Simulation summary

According to optB88-vdW//rev-vdW-DF2, HI(ads) → H(ads) + I(ads) over Ir(111) at 2.9 nm⁻² PF₃ precoverage (1.03 nm² surface supercell) (remark: the same calculation in rev-vdW-DF2 missed its lab check on clean surfaces' barriers; any barrier to entering the layer is left out; the saddle is mainly another motion than the bond's breaking) has an E_a,app (from the gas-phase reactant) of -0.68 eV.
According to rev-vdW-DF2, the reaction Ti(N(CH3)2)3(Cp)* → Ti(cyclo[CCHCHCHCH])(N(CH3)2)3* + H* on Si-terminated C54-TiSi2(111) precovered with 13.2 H per nm² (1.82 nm² surface supercell) (remark: this method missed its lab check on clean surfaces' barriers; the layer has a lower arrangement that the search missed; the surface itself rearranges; counts from the reactant's rearranged layer; the top may be too high, as its layer is in a higher form than the reactant's; the search may have missed a lower arrangement of the layer; may include a further rebuilding of the surface) has an E_a,app (from the gas-phase reactant) of 0.36 eV.
At the rev-vdW-DF2 level, the reaction N2H4* → 2 NH2* on Rh(111) precovered with 3.0 PF3 per nm² (1.01 nm² cell) (remark: this method missed its lab check on clean surfaces' barriers; any barrier to entering the layer is left out) shows an E_a,app (from the gas-phase reactant) of -1.28 eV.
At the optB88-vdW//rev-vdW-DF2 level, Si₂H₆ decomposition (Si₂H₆* → 2 SiH₃*) on Si-terminated tetragonal MoSi₂(112) predosed with 19.4 Mo per nm² (1.24 nm² surface supercell) (remark: the same calculation in rev-vdW-DF2 missed its lab check on clean surfaces' barriers; the surface itself rearranges; the layer rearranges into a lower form than its reference; the path may rise further; only an estimate, as no saddle converged; further bonds break past the saddle) shows an E_a,app (from the gas-phase reactant) of -2.91 eV.
According to r²SCAN+rVV10//rev-vdW-DF2, the reaction Co(CO)3(NO)* → Co(CO)3* + NO* on Co/Si-terminated CoSi(100) precovered with 13.7 Si per nm² (1.17 nm² cell) (remark: the same calculation in rev-vdW-DF2 missed its lab check on clean surfaces' barriers; the surface itself rearranges; the slab's lower magnetic state isn't used) has an E_a,app (from the gas-phase reactant) of -1.55 eV.
At the optB88-vdW//rev-vdW-DF2 level, the reaction Ni(CH2CHCH2)2* → Ni(CH2CHCH2)(CH2CHCH)* + H* on Si-terminated NiSi2(111) precovered with 7.8 Cl per nm² (1.15 nm² cell) (remark: the same calculation in rev-vdW-DF2 missed its lab check on clean surfaces' barriers; the surface itself rearranges; the layer rearranges into a higher form than its reference, and a lower one may exist) shows an E_a,app (from the gas-phase reactant) of 1.43 eV.
According to RPBE//rev-vdW-DF2, chd(ads) → cyclo[CH₂CHCHCHCHCH](ads) + H(ads) on CH₃-precovered Ru(0001) (5.9 CH₃ per nm²) (1.02 nm² cell, chd: 1,3-cyclohexadiene) (remark: any barrier to entering the layer is left out) has an E_a,app (from the gas-phase reactant) of 1.22 eV.
At the RPBE//rev-vdW-DF2 level, the dissociation of AlH₂(hfac)* into AlH₂* and hfac* on Cu(111) (hfac: hexafluoroacetylacetonate) (remark: DFT didn't follow the whole path; the top lies below the separated reactants or products) shows an E_a,app (from the gas-phase reactant) of 1.72 eV.
According to optB88-vdW//rev-vdW-DF2, the reaction AlH3(N(CH3)3)* → AlH2(N(CH3)3)* + H* on Al/Cu-terminated θ-CuAl2(101) (remark: the same calculation in rev-vdW-DF2 missed its lab check; the path may not begin at the reactant's pose; it probably has a faster way to split) has an E_a,app (from the gas-phase reactant) of -0.89 eV.
According to optB88-vdW//rev-vdW-DF2, the reaction MoO2(acac)2* → MoO2(CH3C(O)CHC(CH2)O)(acac)* + H* on Mo(321) precovered with 5.4 CH3 per nm² (1.67 nm² cell, acac: acetylacetonate) (remark: the same calculation in rev-vdW-DF2 missed its lab check on clean surfaces' barriers; a stray imaginary mode, so a lower structure may lie near; the layer rearranges into a higher form than its reference, and a lower one may exist; the search may have missed a lower arrangement of the layer) has an E_a,app (from the gas-phase reactant) of -4.13 eV.
At the optB88-vdW//rev-vdW-DF2 level, the reaction Ni(acac)2* → Ni(acac)* + acac* on Ni/Si-terminated NiSi(111) precovered with 3.9 CH3 per nm² (1.54 nm² cell, acac: acetylacetonate) (remark: the same calculation in rev-vdW-DF2 missed its lab check on clean surfaces' barriers; the path may rise further; a lower path may have been missed; any barrier to entering the layer is left out; only an estimate, as no saddle converged; DFT didn't follow the whole path) shows an E_a,app (from the gas-phase reactant) of -1.26 eV.
According to RPBE//rev-vdW-DF2, the reaction NbCl5* → NbCl4* + Cl* on Si-terminated NbSi2(10-12) precovered with 5.2 I per nm² (1.53 nm² cell) (remark: any barrier to entering the layer is left out; only an estimate, as no saddle converged) has an E_a,app (from the gas-phase reactant) of 0.62 eV.
At the RPBE//rev-vdW-DF2 level, the surface reaction CF₂O_ads → CFO_ads + F_ads on single-crystal Pt(111) shows an E_a,app (from the gas-phase reactant) of 1.04 eV.
According to rev-vdW-DF2, the reaction SiCl3N(C(CH3)(NCH3))(CH3)* → Me-amd* + SiCl3* on Sc/Si-terminated ScSi(010) (axes c < a < b) (Me-amd: N,N'-dimethylacetamidinate) (remark: this method missed its lab check; only an estimate, as no saddle converged; a reactant or product has no intact minimum) has an E_a,app (from the gas-phase reactant) of -1.59 eV.
At the RPBE//rev-vdW-DF2 level, the elementary step AlH(CH₃)₂* → Al(CH₃)₂* + H* on Al₃Ta(110) (Al termination) with N(CH₃)₂ pre-adsorbed at 3.6 per nm² (1.4 nm² surface supercell) shows an E_a,app (from the gas-phase reactant) of 0.77 eV and a ΔΔE_TS (covered − clean, each vs. gas phase) of 1.33 eV.
According to RPBE//rev-vdW-DF2, WOCl₄* dissociation to WOCl₃* + Cl* on the (112) face of Si-terminated tetragonal WSi₂ carrying 3.2 N(CH₃)₂ per nm² (1.24 nm² surface supercell) (remark: the layer rearranges into a higher form than its reference, and a lower one may exist; any barrier to entering the layer is left out) has an E_a,app (from the gas-phase reactant) of 1.31 eV.
According to rev-vdW-DF2, the decomposition of AlH(CH₃)₂* to Al(CH₃)₂* + H* over Al/Sc-terminated Al₃Sc(111) in the presence of preadsorbed atomic iodine (5.2 atoms/nm²) (1.16 nm² surface supercell) (remark: this method missed its lab check on clean surfaces' barriers; any barrier to entering the layer is left out) has an E_a,app (from the gas-phase reactant) of -1.08 eV.
At the r²SCAN+rVV10//rev-vdW-DF2 level, the decomposition of adsorbed SiH₃N(C(CH₃)(NCH₃))(CH₃) to adsorbed N,N'-dimethylacetamidinate and adsorbed SiH₃ over Ni(111) (Me-amd: N,N'-dimethylacetamidinate) (remark: the same calculation in rev-vdW-DF2 missed its lab check; it probably has a faster way to split; only an estimate, as no saddle converged; a reactant or product has no intact minimum) shows an E_a,app (from the gas-phase reactant) of -0.40 eV.
According to optB88-vdW//rev-vdW-DF2, breakdown of Co(CH₂CHCH₂)(CO)₃ already adsorbed on Co/Si-terminated CoSi₂(110) into Co(CO)₃* and CH₂CHCH₂* (remark: the same calculation in rev-vdW-DF2 missed its lab check; the path may rise further; only an estimate, as no saddle converged; further bonds break past the saddle) has an E_a,app (from the gas-phase reactant) of -0.58 eV.
At the RPBE//rev-vdW-DF2 level, Co(CH₂CHCH₂)(CO)₃(ads) → Co(CO)₃(ads) + CH₂CHCH₂(ads) on Co(0001) (remark: it probably has a faster way to split) shows an E_a,app (from the gas-phase reactant) of -0.02 eV.
According to RPBE//rev-vdW-DF2, cyclo[C(CH₃)CH₂CH₂CH₂CH]* + * → cyclo[C(CH₃)CH₂CH₂CHCH]* + H* on HfN(100) (Hf/N-terminated) has an E_a,app (from the gas-phase reactant) of 1.08 eV.
At the optB88-vdW//rev-vdW-DF2 level, SiH₃N(CH₃)₂* → N(CH₃)₂* + SiH₃* on O-precovered, Si-terminated Mo₃Si(110) (16.3 O/nm²) (1.35 nm² surface supercell) (remark: the same calculation in rev-vdW-DF2 missed its lab check on clean surfaces' barriers; the barrier may be too high, as the path starts above the reactants' lowest state; the surface itself rearranges; counts from the reactant's rearranged layer; the top may be too high, as its layer is in a higher form than the reactant's; the search may have missed a lower arrangement of the layer; may include a further rebuilding of the surface; any barrier to entering the layer is left out) shows an E_a,app (from the gas-phase reactant) of -0.03 eV.
At the RPBE//rev-vdW-DF2 level, SiHCl₃(ad) → SiCl₃(ad) + H(ad) on RuSi(110) (CsCl prototype, Ru/Si-terminated) with Ru precoverage 16.5 nm⁻² (0.97 nm² surface supercell) (remark: the program warned about an electronic state; the saddle is mainly another motion than the bond's breaking; the top lies below the separated reactants or products) shows an E_a,app (from the gas-phase reactant) of 0.31 eV.